Substitutional P on the S site (site 4 of 4) in PbZnS₂ [#156] (1 in 16) was studied in PET-OMat-S (machine-learned potential) (remark: doubtful: it includes the strain energy of another functional's geometry), where its substitution energy E_sub equals 1.15 eV.
Substitutional Pb on the In site in In₂Bi₂Te₅ [#164] (1 in 8) was studied in r2SCAN+D3(BJ), where its substitution energy E_sub equals -0.02 eV.
Substitutional Au on the Zn site (5-fold site) in Sr₂PtZn₃Ga₄ [#21] (1 in 9) was studied in BEEF-vdW (remark: doubtful: it includes the strain energy of another functional's geometry), where its substitution energy E_sub equals -0.58 eV.
Within vdW-DF3-opt1, substitutional Se on the Te site (site 1 of 2) in ordered Cd₀.₂₅Zn₀.₇₅S₀.₅Te₀.₅ [#156] (1 in 8) (remark: doubtful: it includes the strain energy of another functional's geometry) is found to have a substitution energy E_sub of -0.59 eV.
Within SCAN+rVV10, substitutional Ag on the Li site in LiH₂AsOF₆ [#74] (1 in 4) (remark: doubtful: it includes the strain energy of another functional's geometry) is found to have a substitution energy E_sub of 4.57 eV.
Substitutional Ga on the Ge site (site 5 of 8) in Sn₃Ge₈Si₃ [#8] (1 in 16) was studied in LDA (remark: doubtful: it includes the strain energy of another functional's geometry), where its substitution energy E_sub equals -0.02 eV.
Within PBEsol, Pt substituting for Cu in delafossite ScCuO2 [R-3m] (1 in 7) is found to have a substitution energy E_sub of 1.26 eV.
Substitutional Zr on the Y site (14-fold site) in Y₆PdIn₂ [#189] (1 in 18) was studied in PBEsol, where its substitution energy E_sub equals 0.38 eV.
Substitutional In on the Cd site (site 7 of 7) in Cd₇Se₅Te₂ [#160] (1 in 21) was studied in r2SCAN+D3(BJ)-ATM, where its substitution energy E_sub equals 0.86 eV.
Within LAK, substitutional Na on the Ca site in tr6-calcium disilicide (1 in 8) (remark: doubtful: it includes the strain energy of another functional's geometry) is found to have a substitution energy E_sub of 0.94 eV.
Within r2SCAN+D3(BJ)-ATM, Mg substituting for Zn in HfCuZn [P31m] (1 in 9) is found to have a substitution energy E_sub of 0.77 eV.
Substitutional B on the Sn site in stannite CZTSe (1 in 4) was studied in r2SCAN+SOC (remark: doubtful: it includes the strain energy of another functional's geometry), where its substitution energy E_sub equals 1.38 eV.
Substitutional Be on the Sn site in ilmenite cadmium metastannate [#148] (1 in 8) was studied in r2SCAN+D3(BJ)-ATM, where its substitution energy E_sub equals 3.46 eV.
Substitutional Sn on the Bi site in Cs₂InBiI₆ [#148] (1 in 4) was studied in PBEsol (remark: doubtful), where its substitution energy E_sub equals -0.36 eV.
Substitutional Cl on the Se site in ordered Mg₀.₂₅Cd₀.₇₅Se₀.₂₅Te₀.₇₅ [#38] (1 in 4) was studied in PBEsol (remark: doubtful), where its substitution energy E_sub equals 0.49 eV.
Within TM, Br substituting for P (site 2 of 2) in CdP2 [Pna21] (1 in 16) (remark: doubtful: it includes the strain energy of another functional's geometry) is found to have a substitution energy E_sub of 0.06 eV.
Within r2SCAN+D3(BJ)-ATM, substitutional Cl on the Se site (site 2 of 5) in ordered Ga₀.₈₇₅Al₀.₁₂₅Te₀.₃₇₅Se₀.₆₂₅ [#156] (1 in 15) (remark: doubtful: it includes the strain energy of another functional's geometry) is found to have a substitution energy E_sub of 1.34 eV.
Substitutional Ir on the Cr site in L12-ordered CrPt₃ (1 in 8) was studied in r²SCAN (remark: doubtful), where its substitution energy E_sub equals 1.93 eV.
Within PET-OMat-S (machine-learned potential), V substituting for Ta in TaFe [Pm-3m] (1 in 16) is found to have a substitution energy E_sub of 0.26 eV.
Within r²SCAN, substitutional S on the P site (next to 2 Ga and 2 In) in ordered In₀.₃₇₅Ga₀.₆₂₅P₀.₂₅Sb₀.₇₅ [#25] (1 in 4) is found to have a substitution energy E_sub of -0.09 eV.
Substitutional Pt on the Ag site in Ca₂AgIn [#225] (1 in 8) was studied in PET-OMAD-S (machine-learned potential), where its substitution energy E_sub equals -0.81 eV.
Within HSE06, substitutional Na on the Li site in Cs₂LiPO₄ [#36] (1 in 4) is found to have a substitution energy E_sub of 0.89 eV.
Within PBEsol, substitutional Ge on the Al site in copper aluminum ditelluride [#122] (1 in 8) is found to have a substitution energy E_sub of 1.38 eV.
Within LDA, P substituting for S in Ga2SSeTe [Cm] (1 in 6) (remark: doubtful: it includes the strain energy of another functional's geometry) is found to have a substitution energy E_sub of 1.32 eV.